Q: What does r2SCAN give for the (001) surface plane of intermetallic CoNi$_{3}$Pd$_{2}$ in C2/m (slab: large)?
A: The adsorption energy of O by r2SCAN is 0.91 eV.

Task: estimate the r2SCAN result for the (0001) surface of Ag2Ta6N5 in P-3m1 (slab: large).
Answer: adsorption energy of O by r2SCAN 1.47 eV

Q: What does r2SCAN give for the (001) surface plane of intermetallic Co$_{3}$Rh in C2/m (slab: large)?
A: The adsorption energy of O by r2SCAN is 0.14 eV.

Q: What does r2SCAN give for the (001) surface of Fe5Rh4Al in Amm2 (slab: large)?
A: The adsorption energy of O by r2SCAN is -0.45 eV.

Q: What does r2SCAN give for the (0001) surface of Ni12Cu2Al13Ge2 in P-3m1 (slab: large)?
A: The adsorption energy of O by r2SCAN is 1.06 eV, the adsorption energy of OH by r2SCAN is 0.52 eV and the adsorption energy of O less that of OH by r2SCAN is 0.54 eV.

Task: estimate the r2SCAN result for the (001) surface of Ni3RhPt2 in P2/m.
Answer: adsorption energy of O by r2SCAN 0.97 eV

Q: What does r2SCAN give for the (301) surface of Co8Ge in I4/mmm (slab: large)?
A: The adsorption energy of O by r2SCAN is -0.26 eV.

Task: estimate the r2SCAN result for the (112) surface of FeB in I41/amd (slab: large).
Answer: adsorption energy of O by r2SCAN -0.53 eV

Q: What does r2SCAN give for the (100) surface plane of Ge$_{2}$Ni$_{3}$Si in P2$_{1}$/c?
A: The adsorption energy of O by r2SCAN is 0.66 eV and the adsorption energy of H less that of O by r2SCAN is -0.86 eV.

Task: estimate the r2SCAN result for the (0001) surface of V2Ag2C in P-3m1 (slab: large).
Answer: adsorption energy of O by r2SCAN 1.70 eV

Q: What does r2SCAN give for the (001) surface plane of intermetallic Co$_{2}$Zn in P4$_{3}$2$_{1}$2?
A: The adsorption energy of O by r2SCAN is -0.30 eV.

Q: What does r2SCAN give for the (001) surface plane of intermetallic Co$_{5}$Pt$_{4}$ in Cmcm?
A: The adsorption energy of O by r2SCAN is 0.24 eV.

Task: estimate the r2SCAN result for the (210) surface plane of FeB-type BMn in Pnma.
Answer: adsorption energy of O by r2SCAN -1.01 eV

Task: estimate the r2SCAN result for the (0001) surface plane of intermetallic Co$_{8}$Ir$_{15}$Zn$_{9}$ in P3m1.
Answer: adsorption energy of O by r2SCAN -0.09 eV, adsorption energy of N by r2SCAN -1.08 eV and adsorption energy of N less that of O by r2SCAN -0.99 eV

Q: What does r2SCAN give for the (20-1) surface plane of As$_{14}$Ga$_{10}$GeZn$_{3}$ in C2 (slab: large)?
A: The adsorption energy of O by r2SCAN is 0.29 eV.

Task: estimate the r2SCAN result for the (0001) surface plane of intermetallic CoPt in P6$_{3}$/mmc (slab: large).
Answer: adsorption energy of O by r2SCAN 1.41 eV

Task: estimate the r2SCAN result for the (110) surface of Rh2CoGa in Fm-3m (slab: large).
Answer: adsorption energy of O by r2SCAN 0.40 eV

Task: estimate the r2SCAN result for the (001) surface plane of MoGaGe (molybdenum gallium germanide) in Pnma.
Answer: adsorption energy of O by r2SCAN 0.18 eV, adsorption energy of C by r2SCAN 2.63 eV and adsorption energy of C less that of O by r2SCAN 2.46 eV

Q: What does r2SCAN give for the (191) surface of Co4IrPt4 in Cmmm?
A: The adsorption energy of O by r2SCAN is 0.00 eV.

Task: estimate the r2SCAN result for the (221) surface plane of ScB$_{4}$ (scandium boride) in P4/mbm.
Answer: adsorption energy of O by r2SCAN -2.76 eV

Q: What does r2SCAN give for the (0001) surface of Pd2Pt5Hg2Bi4Te2 in R-3m?
A: The adsorption energy of O by r2SCAN is 1.99 eV, the adsorption energy of OOH by r2SCAN is 3.86 eV and the adsorption energy of O less that of OOH by r2SCAN is -1.87 eV.

Task: estimate the r2SCAN result for the (112) surface plane of Co$_{6}$AlSi (cobalt aluminum silicide) in P4/mmm.
Answer: adsorption energy of O by r2SCAN -0.61 eV

Q: What does r2SCAN give for the (001) surface plane of intermetallic Ru$_{8}$CuAl in P2/m (slab: large)?
A: The adsorption energy of O by r2SCAN is -1.07 eV.

Q: What does r2SCAN give for Tc3C in P-6m2 (slab: large) (remark: −1.41 eV on another face)?
A: The adsorption energy of O by r2SCAN is -1.79 eV.

Task: estimate the r2SCAN result for the (001) surface plane of intermetallic Pd$_{3}$Au$_{7}$ in C2/m (slab: large).
Answer: adsorption energy of O by r2SCAN 2.40 eV, adsorption energy of OOH by r2SCAN 4.16 eV and adsorption energy of O less that of OOH by r2SCAN -1.77 eV

Q: What does r2SCAN give for the (111) surface of L12 Ni3Pt in Pm-3m (slab: large)?
A: The adsorption energy of O by r2SCAN is 0.13 eV.

Q: What does r2SCAN give for the (111) surface plane of intermetallic Pt$_{2}$FeAl in P4/mmm?
A: The adsorption energy of O by r2SCAN is -0.30 eV, the adsorption energy of C by r2SCAN is 3.27 eV and the adsorption energy of C less that of O by r2SCAN is 3.56 eV.

Task: estimate the r2SCAN result for the (116) surface plane of Mn$_{2}$Os$_{3}$Si (manganese osmium silicide) in I4/mmm.
Answer: adsorption energy of O by r2SCAN -1.03 eV, adsorption energy of N by r2SCAN -0.93 eV and adsorption energy of N less that of O by r2SCAN 0.10 eV